Computed values

Crystal, Symmetry, System, Theory, Remark, Result
Co3Pu, "R-3m, rhombohedral", "biaxially strained by +1.5% in the (0001) plane, cell otherwise fixed", GGA-PBEsol, doubtful, average nearest-neighbor distance ⟨d_NN⟩ 2.518 angstrom; d_min(Pu–first shell) 2.815 angstrom; longest Pu bond length in the first coordination shell 3.364 angstrom
AlNi6Te2, "I4mm, tetragonal", "uniaxially strained by +3% along [001], zero transverse strain", r²SCAN, -, average nearest-neighbor distance ⟨d_NN⟩ 2.510 angstrom; d_min(Ni–first shell) 2.487 angstrom; longest Ni bond length in the first coordination shell 2.788 angstrom
SnZrSe2Te2, Cm, "-3.6% biaxial strain in the (100) plane, other dimensions held", r2SCAN+D3(BJ), -, average nearest-neighbor distance ⟨d_NN⟩ 2.722 angstrom; d_min(Zr–first shell) 2.611 angstrom; longest Zr bond length in the first coordination shell 2.942 angstrom
Au12WMg3, "P4/mmm, tetragonal", lattice fixed to that of Mg3WPt12, r²SCAN, -, average nearest-neighbor distance ⟨d_NN⟩ 2.777 angstrom; mean Au-site bond distance (CN = 12) 2.781 angstrom
SnTiZrS6, "R3, rhombohedral", "biaxially strained by +2% in the (0001) plane, cell otherwise fixed", HSE06+D3, -, average nearest-neighbor distance ⟨d_NN⟩ 2.479 angstrom; d_min(Ti–first shell) 2.452 angstrom; longest Ti bond length in the first coordination shell 2.453 angstrom
CaK2Br4, "I4/mmm, tetragonal", lattice fixed to that of Rb2CaBr4, HSE, -, average nearest-neighbor distance ⟨d_NN⟩ 2.990 angstrom; mean K-site bond distance (CN = 9) 3.839 angstrom
ZrNb2ReS8, P3m1, +2.25% shear strain between [1-100] and [11-20], r2SCAN+D3(BJ), -, average nearest-neighbor distance ⟨d_NN⟩ 2.467 angstrom; d_min(Zr–first shell) 2.515 angstrom; longest Zr bond length in the first coordination shell 2.539 angstrom
CdAuTlS2, "P2/c, monoclinic", lattice fixed to that of TlAgCdS2, GGA-PBEsol, -, average nearest-neighbor distance ⟨d_NN⟩ 2.531 angstrom; mean Au-site bond distance (CN = 2) 2.307 angstrom